Computed values

Task: estimate the r2SCAN on HSE06 geometries result for a Ge-for-Al substitution paired with a N-for-O substitution in sapphire (aluminium oxide) (charge +1, spin 1/2, about C1 symmetry, nucleus: Al with 5 O at 1.86 to 1.98 Å and 1 N at 1.92 Å, 1.92 Å from the atom with the most spin).
Answer: quadrupole coupling constant C_Q(²⁷Al) -3.98 MHz and site spin magnetisation (Voronoi-cell integration) -0.002 electrons

Task: estimate the r2SCAN on HSE06 geometries result for a Ti-for-Al substitution paired with a Zn-for-Al substitution in w-aluminum nitride (charge -1, spin 1/2, about Cs symmetry, nucleus: Al with 4 N at 1.87 to 1.91 Å, 3.19 Å from the atom with the most spin, mean of 2 alike).
Answer: quadrupole coupling constant C_Q(²⁷Al) -2.76 MHz and site spin magnetisation (Voronoi-cell integration) 0.008 electrons